1. reaction Sc(Me-amd)Cp2* → Sc(CH3NC(CH3)NCH2)Cp2* + H* on Al/Sc-terminated Al3Sc(111) precovered with 6.9 CH3 per nm², 2.03 nm² cell, Me-amd: N,N'-dimethylacetamidinate: rev-vdW-DF2 C-H bond length in the transition state (breaking bond) 1.88 Å, modulus of the imaginary harmonic frequency of the transition structure on a rigid slab 830 cm^-1, net charge on the adsorbate at the saddle point (Bader partitioning) -0.41 e, change in forward activation energy on including zero-point energy -0.18 eV
2. Rh(acac)(CO)2* → Rh(CH3C(O)CHC(CH2)O)(CO)2* + H* on Rh(111) with a CO precoverage of 7.6 per nm², 1.57 nm² cell, acac: acetylacetonate: rev-vdW-DF2 (remark: the barrier may be far too high, as the path may not begin at the reactant's lowest pose) C-H bond length in the transition state (breaking bond) 1.45 Å, modulus of the imaginary harmonic frequency of the transition structure on a rigid slab 751 cm^-1, net charge on the adsorbate at the saddle point (Bader partitioning) 0.09 e, change in forward activation energy on including zero-point energy -0.14 eV
3. CH3CHCH* → CH3CCH* + H* on the Si-terminated Mo5Si3(110) surface: rev-vdW-DF2 C-H bond length in the transition state (breaking bond) 1.58 Å, modulus of the imaginary harmonic frequency of the transition structure on a rigid slab 836 cm^-1, net charge on the adsorbate at the saddle point (Bader partitioning) -1.24 e, change in forward activation energy on including zero-point energy -0.15 eV
4. reaction Ni(iPr-amd)2* → Ni(CH3CH(CH3)NC(CH2)NCH(CH3)CH3)(iPr-amd)* + H* on Ni/Si-terminated NiSi(111) precovered with 1.3 N(CH3)2 per nm², 1.54 nm² cell, iPr-amd: N,N'-diisopropylacetamidinate: rev-vdW-DF2 C-H bond length in the transition state (breaking bond) 1.76 Å, modulus of the imaginary harmonic frequency of the transition structure on a rigid slab 803 cm^-1, net charge on the adsorbate at the saddle point (Bader partitioning) -2.10 e, change in forward activation energy on including zero-point energy -0.17 eV
5. reaction RuCp2* → Ru(cyclo[CCHCHCHCH])(Cp)* + H* on Ru(10-15) precovered with 8.9 O per nm², 1.69 nm² surface supercell: rev-vdW-DF2 (remark: the layer has a lower arrangement that the search missed; the layer rearranges into a higher form than its reference, and a lower one may exist; the search may have missed a lower arrangement of the layer) C-H bond length in the transition state (breaking bond) 1.66 Å, modulus of the imaginary harmonic frequency of the transition structure on a rigid slab 698 cm^-1, net charge on the adsorbate at the saddle point (Bader partitioning) -0.25 e, change in forward activation energy on including zero-point energy -0.18 eV
6. CH3C(CH3)NCHCHN* → CH3C(CH2)NCHCHN* + H* on the Al-terminated NiAl(100) surface: rev-vdW-DF2 C-H bond length in the transition state (breaking bond) 1.60 Å, modulus of the imaginary harmonic frequency of the transition structure on a rigid slab 912 cm^-1, net charge on the adsorbate at the saddle point (Bader partitioning) -2.68 e, change in forward activation energy on including zero-point energy -0.17 eV
7. reaction Co(EtCp)2* → Co(cyclo[C(CHCH3)CHCHCHCH])(EtCp)* + H* on Co/Si-terminated CoSi2(110): rev-vdW-DF2 C-H bond length in the transition state (breaking bond) 1.57 Å, modulus of the imaginary harmonic frequency of the transition structure on a rigid slab 827 cm^-1, net charge on the adsorbate at the saddle point (Bader partitioning) 0.18 e, change in forward activation energy on including zero-point energy -0.15 eV
8. cyclo[CH2CH2CH2CH2CH2CH2CH2CH2](ads) → cyclo[CH2CH2CH2CH2CH2CH2CH2CH](ads) + H(ads) on Al/Cu-terminated CuAl(001) (η2 phase, axes b < c < a): rev-vdW-DF2 C-H bond length in the transition state (breaking bond) 1.67 Å, modulus of the imaginary harmonic frequency of the transition structure on a rigid slab 1021 cm^-1, net charge on the adsorbate at the saddle point (Bader partitioning) -0.65 e, change in forward activation energy on including zero-point energy -0.18 eV
9. H loss from adsorbed Rh(CH2CHCH2)(CO)2 to give Rh(CH2CHCH)(CO)2* and H* on Al/Rh-terminated RhAl(110) with 15.8 atoms/nm² of predeposited Al, 1.01 nm² surface supercell: rev-vdW-DF2 (remark: the surface itself rearranges) C-H bond length in the transition state (breaking bond) 1.72 Å, modulus of the imaginary harmonic frequency of the transition structure on a rigid slab 852 cm^-1, change in forward activation energy on including zero-point energy -0.16 eV
10. the reaction Ir(acac)(CO)2* → Ir(CH3C(O)CC(CH3)O)(CO)2* + H* on Ir(211) precovered with 2.2 Si per nm², 1.82 nm² cell, acac: acetylacetonate: rev-vdW-DF2 C-H bond length in the transition state (breaking bond) 1.50 Å, modulus of the imaginary harmonic frequency of the transition structure on a rigid slab 804 cm^-1, net charge on the adsorbate at the saddle point (Bader partitioning) -0.57 e, change in forward activation energy on including zero-point energy -0.19 eV
11. the reaction CH3N(CH3)CH2CH2N* → CH3N(CH2)CH2CH2N* + H* on Al-terminated Ni2Al3(10-11): rev-vdW-DF2 C-H bond length in the transition state (breaking bond) 1.55 Å, modulus of the imaginary harmonic frequency of the transition structure on a rigid slab 1385 cm^-1, net charge on the adsorbate at the saddle point (Bader partitioning) -2.66 e, change in forward activation energy on including zero-point energy -0.23 eV
12. CH2CCH(ads) → CHCCH(ads) + H(ads) on HfN(100) with mixed Hf/N termination: rev-vdW-DF2 C-H bond length in the transition state (breaking bond) 1.65 Å, modulus of the imaginary harmonic frequency of the transition structure on a rigid slab 964 cm^-1, net charge on the adsorbate at the saddle point (Bader partitioning) -1.31 e, change in forward activation energy on including zero-point energy -0.18 eV
13. elementary step Ni(CH2CHCH2)2* → Ni(CH2CHCH2)(CH2CCH2)* + H* on δ-phase Ni2Si(100) in the b < a < c axis setting (Ni termination) with Cl pre-adsorbed at 5.7 per nm², 1.05 nm² surface supercell: rev-vdW-DF2 (remark: the layer rearranges into a higher form than its reference, and a lower one may exist; DFT didn't follow the whole path) C-H bond length in the transition state (breaking bond) 1.71 Å, modulus of the imaginary harmonic frequency of the transition structure on a rigid slab 797 cm^-1, net charge on the adsorbate at the saddle point (Bader partitioning) -0.43 e, change in forward activation energy on including zero-point energy -0.15 eV
14. dissociation of adsorbed HCOOH into adsorbed COOH and H on CH2CHCH2-precovered Mo(321) (2.7 CH2CHCH2 per nm²), 1.11 nm² surface supercell: rev-vdW-DF2 (remark: the barrier may be too high, as the path starts above the reactants' lowest state) C-H bond length in the transition state (breaking bond) 1.42 Å, modulus of the imaginary harmonic frequency of the transition structure on a rigid slab 530 cm^-1, net charge on the adsorbate at the saddle point (Bader partitioning) -0.95 e, change in forward activation energy on including zero-point energy -0.09 eV
15. elementary step HCO* → CO* + H* on the Al/Cu-terminated θ-CuAl2(101) surface: rev-vdW-DF2 C-H bond length in the transition state (breaking bond) 1.53 Å, modulus of the imaginary harmonic frequency of the transition structure on a rigid slab 676 cm^-1, net charge on the adsorbate at the saddle point (Bader partitioning) -0.73 e, change in forward activation energy on including zero-point energy -0.19 eV
16. splitting of adsorbed CH4 into adsorbed CH3 and one hydrogen adatom on Si-terminated NbSi2(10-12) with silicon predeposited at an areal density of 15.6 atoms/nm², 1.53 nm² surface supercell: rev-vdW-DF2 (remark: the layer has a lower arrangement that the search missed; the layer is metastable) C-H bond length in the transition state (breaking bond) 1.44 Å, modulus of the imaginary harmonic frequency of the transition structure on a rigid slab 1266 cm^-1, net charge on the adsorbate at the saddle point (Bader partitioning) -0.31 e, change in forward activation energy on including zero-point energy -0.15 eV